PBEsol on HSE06 geometries predicts that the vacancy-vacancy pair (VO–VIn) in InGaZnO4 (indium gallium zinc oxide) (P2/m) (Ga and Zn ordered in rows, charge 0, spin 1/2, on the In site with 6 O at a mean 2.19 Å and the O site with 3 In and 1 Zn at a mean 2.12 Å, about Cs symmetry, nucleus: In with 6 O at 2.15 to 2.21 Å, 3.82 Å from the atom with the most spin) has a quadrupolar coupling constant CQ of ¹¹⁵In of 141 MHz and a Voronoi spin population of the atom of 0.000 electrons.
DFT-HSE06 predicts that interstitial O in bixbyite In2O3 (Ia-3) (charge +1, spin 1/2, about C1 symmetry, nucleus: In with 6 O at 2.08 to 2.21 Å, 3.15 Å from the atom with the most spin) has a quadrupolar coupling constant CQ of ¹¹⁵In of 165 MHz, a ηQ of 0.28, a Voronoi spin population of the atom of -0.001 electrons, a local s-channel spin population (PAW-sphere projection) of -0.001 electrons and a PAW-sphere p spin population of the atom of -0.002 electrons.